* BaAgBiTe3 (P21/m), (010) surface, 4.5 Å film: GGA-PBEsol ionization potential 4.8 eV
* Pb₂SrCs₂Se₄ (C2/m), (010) slab, t_film = 8.6 Å: HSE03 calculated band gap 2.3 eV
* simple hexagonal graphite (carbon), substitutional N atom, 1 of 36 replaced: rev-vdW-DF2 (remark: doubtful) net spin moment of the cell 0.343 μB, largest spin moment on one atom 0.029 μB
* MoSTe (Pmmn), sheet, 1 layer: r2SCAN+D3(BJ) electron affinity 4.0 eV
* Sn₂Ni₄YLa (P-6m2), Fe replacing Ni (next to 1 La, 4 Ni, 3 Sn and 3 Y), 1 of 16 replaced: GGA-PBEsol density of states within about 0.4 eV of the Fermi level 0.733 states/eV per atom, spin polarisation near the Fermi level -2.72 %, net spin moment of the cell 0.589 μB
* SnHfZn₄O₈ (P2/m), neutral H at an interstitial site, 28-site supercell, all Δμ = 0 relative to the elemental phases: r2SCAN+rVV10 formation energy 0.8 eV
* AgAlSTe (Cc): GGA-PBEsol formation energy -0.5 eV/atom
* GaCuSi₂O₆ (R3), neutral Cu-on-Ga antisite, 40-site supercell, all Δμ = 0 relative to the elemental phases: MS1 (remark: doubtful: it includes the strain energy of another functional's geometry) formation energy 1.2 eV
* Zr₅CaN₆ (C2/m), (010) slab, t_film = 4.9 Å: DFT-LDA calculated band gap 0.0 eV
* GaCuPt₂ (Fmmm): r2SCAN meta-GGA lattice constant a 5.659 Å, lattice constant b 5.663 Å, lattice constant c 6.967 Å, density 15.57 g/cm³, mean distance to the nearest neighbour 2.653 Å, mean distance from Cu to its 12 nearest neighbours 2.712 Å
* Co₂Ir₃W (C2/m), (110) slab, t_film = 10.1 Å: HSE06 hybrid DFT (remark: doubtful: it includes the strain energy of another functional's geometry) surface energy 2.8 J/m2
* SiSe (C2/m): rVV10 calculated band gap 0.0 eV
* SnCdPbS₃ (P3m1), neutral Cd-on-Sn antisite, 24 atoms per supercell: HSE06 hybrid DFT mean outward shift of the defect site's first shell of neighbours -0.086 Å, largest shift of a host atom 0.088 Å
* In₄Ni₃ (C2/m), (001) slab, t_film = 9.8 Å: r2SCAN meta-GGA work function 4.2 eV
* rhombohedral perovskite potassium niobate, neutral O self-interstitial, 35-site supercell, all Δμ = 0 relative to the elemental phases: revTPSS (remark: doubtful: it includes the strain energy of another functional's geometry) formation energy 1.6 eV
* neptunium tribromide (P6₃/m), (0001) slab, t_film = 4.4 Å: PBEsol+SOC largest spin moment on one atom 3.631 μB, largest orbital moment on one atom, in size 4.563 μB